DD-PBE0 on HSE06 geometries predicts that a F_O-Si_La pair in hexagonal lanthanum sesquioxide (space group P-3m1, trigonal) (charge +1, spin 1/2, on the O site with 6 La at a mean 2.73 Å, about C1 symmetry, nucleus: La with 7 O at 2.40 to 2.86 Å, 3.8 Å from the atom with the most spin) (remark: this charge is never the stable one; the cell is far too small for this state) has a local spin population from Voronoi analysis of 0.125 electrons.
HSE06 predicts that a Tc_Zr center in monoclinic zirconium(IV) oxide (charge 0, spin 3/2, about C1 symmetry, nucleus: Zr with 7 O at 2.05 to 2.26 Å, 3.19 Å from the atom with the most spin) has a local spin population from Voronoi analysis of 0.003 electrons, a net s-electron spin within the atom's projector augmented-wave sphere of 0.003 electrons, a net p-electron spin within the atom's projector augmented-wave sphere of 0.001 electrons and a d-orbital spin population in the atom's PAW sphere of 0.001 electrons.
DD-PBE0 on HSE06 geometries gives a Va_P-H_i pair in zinc blende gallium monophosphide (space group F-43m, cubic) (charge -1, spin 1/2, about Cs symmetry, nucleus: P with 4 Ga at 2.35 to 2.40 Å, 2.4 Å from the atom with the most spin) a local spin population from Voronoi analysis of 0.075 electrons.
DD-PBE0 on HSE06 geometries gives Si on C's site next to interstitial F in 4H-SiC (space group P63mc) (4H polytype, charge 0, spin 1/2, on the hexagonal site of C, about Cs symmetry, nucleus: Si with 4 C at 1.88 to 1.89 Å, 4.84 Å from the atom with the most spin) (remark: this charge is never the stable one) a local spin population from Voronoi analysis of 0.017 electrons.